| Compound | System | Theory | Remark | ¹⁷O C_Q [MHz] |
|---|---|---|---|---|
| amorphous-phase InGaZnO4 | O atom (bonded to 3 In and 1 Zn; 3.14 Å from the defect) at an O vacancy holding one H (charge +1; as H on metal; the missing O was bonded to 2 In and 1 Zn; nearest metals In at 2.0 Å, In at 2.2 Å, Zn at 2.6 Å, Ga at 3.4 Å and Ga at 3.6 Å) | HSE06 on r2SCAN geometries | such values missed their lab check; a learned potential made the glass; includes a lasting rearrangement of the glass | -0.95 |